First-principles data

Rh2NiAl (P4/mmm)
functional: MVS
remark: doubtful: the average over energy may be far from the value at the Fermi level itself, and can even change the other way
density of states within about 0.4 eV of the Fermi level: 0.997 states/eV per atom

TiAu₂Al (Fm3̄m, No. 225), Pt(Au), 1 in 16
functional: r²SCAN+rVV10+SOC
density of states within about 0.4 eV of the Fermi level: 0.518 states/eV per atom

La₂YAg (C2/m, No. 12)
functional: vdW-DF
density of states within about 0.4 eV of the Fermi level: 1.235 states/eV per atom

Pt₅PbSi (P4/mmm, No. 123), neutral Pbᵢ, 28-atom cell
functional: WC
density of states within about 0.4 eV of the Fermi level: 0.362 states/eV per atom

1T-VS₂
functional: r²SCAN+D3(BJ)
density of states within about 0.4 eV of the Fermi level: 0.527 states/eV per atom
spin polarisation near the Fermi level: 69.59 %
largest spin moment on one atom: 1.093 μB

YSi2 (P6/mmm)
functional: PBEsol+SOC
density of states within about 0.4 eV of the Fermi level: 0.523 states/eV per atom

MnZnSnO4 (Imma), Pb substituting for Sn, 1 in 4
functional: DFT (PBEsol)
density of states within about 0.4 eV of the Fermi level: 0.214 states/eV per atom

La₂Ir₅B₄ (Fmmm, No. 69)
functional: HSEsol
density of states within about 0.4 eV of the Fermi level: 0.210 states/eV per atom

TaNiP (Pnma, No. 62), neutral Bᵢ, 24-atom cell
functional: r²SCAN+SOC
density of states within about 0.4 eV of the Fermi level: 0.341 states/eV per atom

CaYPd₆ (P4/mmm, No. 123), Sr(Ca), 1 in 4
functional: DFT (r2SCAN)
density of states within about 0.4 eV of the Fermi level: 0.643 states/eV per atom

Ti4Si3Ge (P2/m), neutral Si vacancy (site 3 of 3), 32-atom cell
functional: rMS-RPBEl
density of states within about 0.4 eV of the Fermi level: 0.622 states/eV per atom

Zr₇C₂N₅ (P1̄, No. 2)
functional: DFT (LDA)
density of states within about 0.4 eV of the Fermi level: 0.296 states/eV per atom

TaPt₉Cu₂ (P4/mmm, No. 123)
functional: hybrid DFT (HSE06)
density of states within about 0.4 eV of the Fermi level: 0.640 states/eV per atom

rhombohedral CaC₆, La(Ca), 1 in 8
functional: MS-B86bl
density of states within about 0.4 eV of the Fermi level: 0.200 states/eV per atom

YRhAu₂ (P4/mmm, No. 123), neutral V(Y), 32-atom cell
functional: HSEsol
density of states within about 0.4 eV of the Fermi level: 0.227 states/eV per atom

Cr3Si-type V₃Pt, Ga(Pt), 1 in 8
functional: BEEF-vdW
density of states within about 0.4 eV of the Fermi level: 1.178 states/eV per atom

Ta₃Si₂ (P4/mbm, No. 127), neutral V(Ta) (6-fold site), 30-atom cell
functional: SCAN
density of states within about 0.4 eV of the Fermi level: 0.397 states/eV per atom

ordered SrPd₂Ge₁.₅Si₀.₅ (P4̄m2, No. 115), neutral Ge(Pd) (site 2 of 3), 30-atom cell
functional: hybrid DFT (HSE06)
density of states within about 0.4 eV of the Fermi level: 0.351 states/eV per atom

FeCu₂Al₄ (I4/mmm, No. 139)
functional: EV93
density of states within about 0.4 eV of the Fermi level: 0.486 states/eV per atom

La₃Co₂Sn₇ (P2/m, No. 10), Zn(Co), 1 in 4
functional: optPBE-vdW
density of states within about 0.4 eV of the Fermi level: 0.590 states/eV per atom

Hf2Cu2GeSiSb2 (P-4m2)
functional: DFT (LDA)
density of states within about 0.4 eV of the Fermi level: 0.255 states/eV per atom

Ba₂Al₇Ge (P4̄m2, No. 115)
functional: HISS
density of states within about 0.4 eV of the Fermi level: 0.213 states/eV per atom

Y₃Sc₃RuBi₂ (P31m, No. 157), Cd(Bi), 1 in 6
functional: DFT (PBEsol)
remark: doubtful: the average over energy may be far from the value at the Fermi level itself, and can even change the other way
density of states within about 0.4 eV of the Fermi level: 0.992 states/eV per atom

MgSc₄Ag₅ (P4/mmm, No. 123), Y(Sc) (site 2 of 2), 1 in 16
functional: DFT (PBEsol)
density of states within about 0.4 eV of the Fermi level: 0.862 states/eV per atom